rev-vdW-DF2//r2SCAN+rVV10 run on amorphous HfO2 with 6.7 F per nm², reaction F* + Hf(NEtMe)4 → NEtMe* + HfF(NEtMe)3 (Hf(NEtMe)4 = tetrakis(ethylmethylamido)hafnium), 1.19 nm² cell (remark: r2SCAN+rVV10 missed its lab check on barriers; a higher saddle may lie on the way; crowded by its periodic images; one patch of a glass that a learned potential made; the slab has a lower form) finished: activation barrier from the adsorbed state = 0.59 eV, energy of the transition state with respect to the separated reactants = -1.63 eV
rev-vdW-DF2//r2SCAN+rVV10 run on β-Si3N4(0001) with 6.0 OH and 6.0 NH per nm², carrying the product of O-H* + Ru(EtCp)(NC4H4) → O-Ru(EtCp)* + pyrrole, H2 adsorbed, 1.50 nm² supercell (remark: not checked against measurements; the slab has a lower form) finished: adsorption energy of the intact molecule, negative when bound = -0.53 eV
transition-state theory on rev-vdW-DF2//r2SCAN+rVV10 run on bare TaN(100) (cubic, distorted), tetrakis(dimethylamido)hafnium adsorbed on a full inhibitor layer of ethanol (bound by EtOH → C2H5O* + ½ H2; 7.8 per nm²), supercell area 1.54 nm², p_gas = 10 Pa (remark: not checked against measurements; its electronic state is in doubt; the ideal slab's distortion is peculiar to this cell; with estimated vibrations) finished: log10 θ_eq of the intact molecule at 250 °C, neglecting reactions = -11.3
rev-vdW-DF2//r2SCAN+rVV10 run on TiN(100) (clean surface), dicarbonyl(cyclopentadienyl)(ethyl)ruthenium adsorbed on a full inhibitor layer of acetylacetone (enol) (bound by Hacac → C5H7O2* + ½ H2; 3.4 per nm²), less one molecule per cell,, 1.78 nm² supercell (remark: not checked against measurements; its electronic state is in doubt) finished: adsorption energy of the intact molecule, negative when bound = -0.33 eV
r2SCAN+rVV10 run on pristine Ru(0001), reaction C8H17S* → C8H17* + S* at a full inhibitor layer of 1-octanethiol (bound by OctSH → C8H17S* + ½ H2; 5.7 per nm²), 1.57 nm² supercell finished: d_TS(S–C) of the bond cleaved in the reaction = 2.48 angstrom, lower bound on the imaginary frequency along the reaction coordinate at the transition state = 139 1/cm, ΔZPE‡ = -0.07 eV
transition-state theory on rev-vdW-DF2//r2SCAN+rVV10 run on pristine Cu(111), reaction Hf(NMe2)4 → C8H23HfN4* + H* (by C-H scission; Hf(NMe2)4 = tetrakis(dimethylamido)hafnium) at a full inhibitor layer of butyltrihydroxysilane (bound by Si(nBu)(OH)3 → SiC4H11O3* + ½ H2; 5.4 per nm²), less one molecule per cell,, supercell area 1.48 nm², p_gas = 10 Pa (remark: not checked against measurements; from a constrained structure, not a true saddle; the inhibitors move aside, over an unknown barrier; the reference layer relaxed to a lower form; with estimated vibrations) finished: activation energy of the reaction from the adsorbed state, from the local Arrhenius slope at 250 °C = 3.48 eV, common logarithm of the forward reaction rate coefficient (per second, from the adsorbed state) at 250 °C = -23.6, log10 of the reaction probability per surface collision at 250 °C = -38.9
transition-state theory on r2SCAN+rVV10 run on bare W(110), WOCl4 adsorbed on a full inhibitor layer of (dimethylamino)trimethylsilane (bound by SiMe3(NMe2) → SiC5H14N* + ½ H2; 2.0 per nm²), less one molecule per cell,, 1.48 nm² cell, gas at 10 Pa (remark: not checked against measurements; with estimated vibrations) finished: log10 θ_eq of the intact molecule at 400 °C, neglecting reactions = 0.0
transition-state theory on HSE06-D3(BJ)//r2SCAN+rVV10 run on amorphous Al2O3 with 7.2 OH/nm², reaction O-H* + MoCl5 → O-MoCl4* + HCl at a full inhibitor layer of trimethoxy(phenyl)silane (bound by SiPh(OMe)3 + H* → SiC8H11O2* + CH4O; 1.8 per nm²), less one molecule per cell,, supercell area 1.11 nm², p_gas = 10 Pa (remark: not checked against measurements; one patch of a glass that a learned potential made; the slab has a lower form; with estimated vibrations) finished: activation energy of the reaction from the adsorbed state, from the local Arrhenius slope at 400 °C = 0.63 eV, common logarithm of the forward reaction rate coefficient (per second, from the adsorbed state) at 400 °C = 8.5, decadic logarithm of the reverse reaction rate constant, k in s⁻¹, at 400 °C = 7.1, log10 of the reaction probability per surface collision at 400 °C = 0.0
transition-state theory on rev-vdW-DF2//r2SCAN+rVV10 run on amorphous SiO2 with 4.1 OH/nm², reaction O-H* + Ru(EtCp)2 → O-Ru(EtCp)* + EtCpH (Ru(EtCp)2 = bis(ethylcyclopentadienyl)ruthenium) at a full inhibitor layer of benzotriazole (bound by benzotriazole + OH* → C6H4N3* + H2O; 2.1 per nm²), less one molecule per cell,, supercell area 1.45 nm², p_gas = 10 Pa (remark: not checked against measurements; one patch of a glass that a learned potential made; the reference layer relaxed to a lower form; the slab has a lower form; with estimated vibrations) finished: log10 of the net rate per site in s⁻¹ at 150 °C, ignoring competing reactions = -13.7, log10 of the net rate per site in s⁻¹ at 250 °C, ignoring competing reactions = -10.3, log10 of the net rate per site in s⁻¹ at 350 °C, ignoring competing reactions = -8.0
transition-state theory on r2SCAN+rVV10 run on pristine Rh(111), reaction Ru(tmm)(CO)3 → C7H5O3Ru* + H* (by C-H scission; Ru(tmm)(CO)3 = tricarbonyl(trimethylenemethane)ruthenium), supercell area 0.99 nm², p_gas = 10 Pa (remark: this method missed its lab check on sticking probabilities; other bonds change too; r2SCAN+rVV10's magnetism here may be an artefact) finished: log10 of the net rate per site in s⁻¹ at 150 °C, ignoring competing reactions = 4.2, log10 of the net rate per site in s⁻¹ at 250 °C, ignoring competing reactions = 4.2, log10 of the net rate per site in s⁻¹ at 350 °C, ignoring competing reactions = 4.1, log10 of the net rate per site in s⁻¹ at 450 °C, ignoring competing reactions = 4.1
optB88-vdW//r2SCAN+rVV10 run on a-MoO3 surface (4.1 OH nm⁻²) representing the native oxide of molybdenum, reaction O-[C4H12NSi]* + Hf(NMe2)4 → O-Hf(NMe2)3* + [C4H12NSi]NMe2 (Hf(NMe2)4 = tetrakis(dimethylamido)hafnium) at a full inhibitor layer of bis(dimethylamino)dimethylsilane (bound by SiMe2(NMe2)2 + H* → SiC4H12N* + C2H7N; 2.0 per nm²), 1.46 nm² supercell (remark: not checked against measurements; one patch of a glass that a learned potential made) finished: reaction energy from the separated reactants to the separated products = -0.08 eV
transition-state theory on optB88-vdW//r2SCAN+rVV10 run on OH/H-terminated Si0.5Ge0.5(100) (Si-OH and Ge-H on every dimer, alternating from side to side along the row), MoO2Cl2 adsorbed on a full inhibitor layer of (dimethylamino)trimethylsilane (bound by SiMe3(NMe2) + H* → SiC3H9* + C2H7N; 3.3 per nm²), less one molecule per cell,, supercell area 1.22 nm², p_gas = 10 Pa (remark: not checked against measurements; one random arrangement of the alloy; with estimated vibrations) finished: log10 θ_eq of the intact molecule at 400 °C, neglecting reactions = -7.3
transition-state theory on ωB97M-V//r2SCAN+rVV10 run on amorphous WO3 with 4.1 OH per nm² (a model of tungsten's native oxide), reaction O-[C5H13O2Si]* + MoO2Cl2 → O-MoO2Cl* + [C5H13O2Si]Cl at a full inhibitor layer of trimethoxy(propyl)silane (bound by Si(nPr)(OMe)3 + H* → SiC5H13O2* + CH4O; 2.0 per nm²), 1.46 nm² cell, gas at 10 Pa (remark: not checked against measurements; an unconfirmed saddle; one patch of a glass that a learned potential made; the separated products may be too high; with estimated vibrations) finished: log10 of the net rate per site in s⁻¹ at 250 °C, ignoring competing reactions = -13.0, log10 of the net rate per site in s⁻¹ at 400 °C, ignoring competing reactions = -10.3, log10 of the net rate per site in s⁻¹ at 550 °C, ignoring competing reactions = -8.5
r2SCAN+rVV10 run on hydroxylated hexagonal La2O3(0001), with 10.0 OH per nm², reaction O-H* + HfCp(NMe2)3 → O-Hf(C5H5)(NMe2)2* + HNMe2 (HfCp(NMe2)3 = (cyclopentadienyl)tris(dimethylamido)hafnium), 1.20 nm² cell (remark: the slab has a lower form; the surface has many forms, and lower ones may exist) finished: net Bader charge of the reacting O atom at the TS = -1.36 e, net Bader charge of the reacting H atom at the TS = 0.54 e, net Bader charge of the reacting Hf atom at the TS = 2.43 e, net Bader charge of the reacting N atom at the TS = -1.23 e
transition-state theory on r2SCAN+rVV10 run on hydroxylated monoclinic ZrO2(-111), with 4.5 bridging OH per nm², carrying the product of O-H* + Ru(dmpd)2 → O-Ru(dmpd)* + Hdmpd, H2 adsorbed, 1.33 nm² cell (remark: not checked against measurements; includes a rearrangement of the surface; the precursor's own reaction is doubtful) finished: molecular desorption activation energy from the local Arrhenius slope at 250 °C = 0.37 eV, log10 of the pre-exponential factor for molecular desorption in s⁻¹ at 250 °C = 15.8, lg(k_des/s⁻¹), molecular desorption, T = 150 °C = 11.3, lg(k_des/s⁻¹), molecular desorption, T = 250 °C = 12.2, lg(k_des/s⁻¹), molecular desorption, T = 350 °C = 12.7, lg(k_des/s⁻¹), molecular desorption, T = 450 °C = 13.1